Simulation summary

With PBEsol ΔSCF on HSE06 geometries, we obtain for a Si atom (bonded to 3 C at 1.75 to 1.80 Å; 3.6 Å from the defect's centre; 1.2 Å into the 4H-SiC from the interface at the Si face (0001) of 4H-SiC) at a C dangling bond (backed by three Si, a C adatom over a second-layer C) with N in place of the C (charge 0; 0.3 Å into the amorphous SiO2 from the interface at the Si face (0001) of 4H-SiC) in a stack of SiO2 on polar 4H-SiC surfaces (remark: atoms' shifts narrowly missed their lab check; one small model of the interface; atoms move off their sites; the frozen core made Si's shifts 12% too large in test molecules) a core-level Si 2p binding-energy shift (relative to the same atom without the defect) of 0.35 eV, an initial-state part of the Si 2p shift (relative to the same atom without the defect) of 0.56 eV and a final-state (screening) part of the Si 2p shift (relative to the same atom without the defect) of -0.21 eV.

With HSE06 ΔSCF, we obtain for a Si atom (bonded to 3 O at 1.62 to 1.64 Å and 1 Si at 2.43 Å; 1.4 Å from the defect's centre; 3.6 Å into the amorphous SiO2 from the interface) at an O vacancy (charge 0; 3.4 Å into the amorphous SiO2 from the interface) in a stack of SiO2/Si(110) (remark: atoms' shifts narrowly missed their lab check; one small model of the interface; the frozen core made Si's shifts 12% too large in test molecules; includes this model's interface dipole) a core-level Si 2p binding-energy shift (relative to the mean line inside the Si without the defect) of 3.14 eV.